DFT results

As measured, unstrained CdS (P63mc) has a Poisson's ratio of 0.38. As measured, unstrained CdS (hexagonal, P63mc) has a shear modulus of 15 GPa (293 K, polycrystal average from single-crystal data) and a Young's modulus of 42 GPa (polycrystal, 293 K). At the DFT-PBEsol level, zinc-blende CdS [F-43m] (under biaxial strain of +0.75% in the (110) plane) shows a shear modulus (Hill average) of 17.83 GPa, a Young's modulus (Hill average) of 48.65 GPa, an energy relative to the unstrained cell of 0.666 meV/atom, a mean in-plane stress, positive in tension of 0.654 GPa and a Poisson's ratio (Hill average) of 0.364.
According to DFT-PBEsol, Al2PAs [P3m1] (under biaxial strain of -1.2% in the (11-20) plane) has a hole mass (harmonic mean over directions) of 0.337 m_e, an energy relative to the unstrained cell of 3.118 meV/atom and a mean in-plane stress, positive in tension of -1.872 GPa.
When NaF (NaCl structure, Fm-3m) at ambient pressure is measured, the band gap is 11.6 eV. At the GW (G₀W₀@PBEsol) level, rock-salt NaF [Fm-3m] (at 4.5 GPa) shows a theoretical band gap of 11.1 eV.
According to DFT (LDA), MgPb3Se4 [Pm-3m] (remark: doubtful: the cell and its end members may not have kept one structure) has an energy of mixing from PbSe and MgSe in the Fm-3m structure of 79.59 meV/atom.
At the DFT-PBEsol level, CsK3Cl4 [Pm-3m] shows a volume of 34 Å³ per atom.
According to DFT-PBEsol, D022 TiAl3 [I4/mmm] (+2% uniaxial strain along [110], other dimensions held) has an electron-phonon coupling constant λ of 0.172 and an electrons' mean free path at 300 K of 13.87 nm.
According to DFT-PBE, TaVN2 [P-6m2] has an energy of formation of -1.2 eV per atom.
According to DFT-PBEsol, Heusler ScPd2Al (lattice fixed to that of ScPd2Ga) has a lowest optical phonon at the zone centre (negative if imaginary) of 102.9 cm⁻¹.
According to PET-OMAD-S (machine-learned potential), B11 TiAg has a shear modulus (Hill average) of 32.35 GPa, a Young's modulus (Hill average) of 88.48 GPa, an elastic constant C11 of 188.1 GPa, an elastic constant C12 of 48.06 GPa, an elastic constant C13 of 91.25 GPa and an elastic constant C33 of 165.0 GPa.
As measured, Ga2S3 (Cc) has a band gap of 2.8 eV. At the HSE06@PBE level, monoclinic Ga2S3 shows a theoretical smallest direct gap of 2.945 eV.
At the DFT-r2SCAN level, rhombohedral LaAlO3 (external pressure of 3 GPa) shows a change in volume of -1.430 %.
At the WC level, Ga3P2As [I-4m2] shows a theoretical band gap of 1.2 eV.